{"compound": "NaH", "space_group": "Fm-3m", "system": "(001) surface, 12.0 Å film", "method": "rSCAN", "remark": "doubtful: it includes the strain energy of another functional's geometry", "surface formation energy [J/m²]": 0.24}
{"compound": "Ti₂HfSrBa₂O₉", "space_group": "Cmmm, no. 65", "method": "PBEsol+U", "atomic volume [Å³ per atom]": 13.1}
{"compound": "AuCuSn2", "space_group": "P-6m2", "system": "(11-20) surface, 10.6 Å film", "method": "DFT-PBEsol", "remark": "doubtful", "density of electronic states g(E) within roughly 0.2 eV on either side of the Fermi level [states/eV per atom]": 0.407}
{"compound": "CuAgI₂", "space_group": "P3m1, no. 156", "system": "Va_{I}⁰ (next to 1 Ag and 3 Cu), 36 atoms/cell", "method": "DFT-PBEsol", "average nearest-neighbor outward relaxation at the defect site [Å]": 2.329, "largest displacement of a host atom [Å]": 2.403}
{"compound": "Ni₂Ru₂PdPtSi₃", "space_group": "Amm2, no. 38", "method": "DFT-PBEsol", "formation energy [eV/atom]": -0.59}
{"compound": "Hg3AsSe3SI", "space_group": "P63mc", "method": "PBE+D3(BJ)", "electron band mass [m₀]": 0.18}
{"compound": "W₂TaGe₂Si₄", "space_group": "Cm, no. 8", "system": "(010) face, 6.9 Å thick", "method": "DFT-r2SCAN", "WF [eV]": 4.27}
{"compound": "Pt₂Sn₂S₃Se₅", "system": "two-dimensional crystal", "method": "MS2", "remark": "doubtful: it includes the strain energy of another functional's geometry", "formation energy [eV/atom]": -0.42}